Calculated properties

Within HSE06 on r2SCAN geometries, a Zn atom (bonded to 4 O at 1.91 to 2.09 Å) in amorphous InGaZnO4 of low density (5.53 g/cm³) (defect-free, quenched sample 2) (remark: such values missed their lab check; a learned potential made the glass) is found to have a ⁶⁷Zn quadrupole coupling C_Q (eQV_zz/h) of 24.4 MHz.